Calculated properties

monoclinic ZrO2 (space group P21/c), Cl on O's site next to N on O's site, charge +1, spin 1/2, on the O site with 3 Zr at a mean 2.09 Å and the O site with 3 Zr at a mean 2.09 Å, about C1 symmetry, nucleus: Zr with 5 O at 2.04 to 2.24 Å, 1 N at 2.16 Å and 1 Cl at 2.63 Å, 2.16 Å from the atom with the most spin; HSE06 (remark: this charge is never the stable one; the isotropic part is numerically unsure by about 3 MHz; the isotropic part lacks core polarization); smallest-magnitude principal value of the ⁹¹Zr hyperfine tensor 12.4 MHz; intermediate-magnitude principal value of the ⁹¹Zr hyperfine tensor 14.2 MHz; ⁹¹Zr principal hyperfine coupling constant of largest magnitude 15.2 MHz